Simulation summary

DFT-PBE run on In1 Np2 Pd2 (#127) finished: calculated bandgap = 0.0 eV
DFT-r2SCAN run on As2 La1 Li2 (#164) finished: calculated bandgap = 0.0 eV
DFT-HSE06 run on NbBr4 (C2/m) finished: calculated bandgap = 1.8 eV
an optimally tuned hybrid with spin-orbit coupling run on Ba2 Na1 O6 V1 (#140) finished: calculated bandgap = 5.2 eV